When the niobium-zirconium pair (NbHf–ZrHf) in m-hafnium(IV) oxide (charge -1, spin 1, about C1 symmetry, nucleus: O with 3 Hf at 2.12 to 2.23 Å and 1 Nb at 2.22 Å, 2.22 Å from the atom with the most spin) is calculated with r2SCAN on HSE06 geometries (remark: in a test radical the isotropic part was over 25% off the all-electron value), the ¹⁷O A_iso is -2.21 MHz and the ¹⁷O dipolar hyperfine coupling T (A∥ = a_iso + 2T) is -2.15 MHz. We ran r2SCAN on HSE06 geometries on the calcium-chlorine pair (CaZr–ClO) in baddeleyite (zirconium(IV) oxide) (charge -2, spin 1/2, on the O site with 3 Zr at a mean 2.09 Å, about C1 symmetry, nucleus: O with 4 Zr at 2.12 to 2.37 Å, 2.13 Å from the atom with the most spin) (remark: in a test radical the isotropic part was over 25% off the all-electron value) and found that its ¹⁷O A_iso is -2.13 MHz and its ¹⁷O dipolar hyperfine coupling T (A∥ = a_iso + 2T) is -5.68 MHz. When the hafnium-vacancy pair (HfAl–VO) in theta-aluminum(III) oxide [C2/m] (charge 0, spin 1/2, on the Al site with 6 O at a mean 1.93 Å and the O site with 3 Al at a mean 1.79 Å, about Cs symmetry, nucleus: O with 2 Al at 1.75 to 1.89 Å and 1 Hf at 2.07 Å, 2.07 Å from the atom with the most spin, mean of 2 alike) is calculated with HSE06, the ¹⁷O A_iso is -2.14 MHz, the ¹⁷O dipolar hyperfine coupling T (A∥ = a_iso + 2T) is -4.90 MHz, the ∫(ρ↑ − ρ↓) dV over the atom's Voronoi cell is 0.042 electrons and the p-projected spin magnetization within the atom's PAW sphere is 0.018 electrons. We ran DD-PBE0 on HSE06 geometries on the gallium-vacancy pair (GaHf–VO) in hafnium zirconate [Pc] (polar orthorhombic phase, Hf and Zr in alternate (001) planes, charge -2, spin 1/2, on the O site with 2 Hf and 1 Zr at a mean 2.11 Å, about C1 symmetry, nucleus: O with 1 Hf at 2.02 Å and 2 Zr at 2.03 to 2.11 Å, 5.68 Å from the atom with the most spin) and found that its ¹⁷O A_iso is -11.6 MHz, its ¹⁷O dipolar hyperfine coupling T (A∥ = a_iso + 2T) is -1.37 MHz, its ¹⁷O nuclear quadrupole coupling e²Qq/h is -0.94 MHz and its ∫(ρ↑ − ρ↓) dV over the atom's Voronoi cell is 0.020 electrons.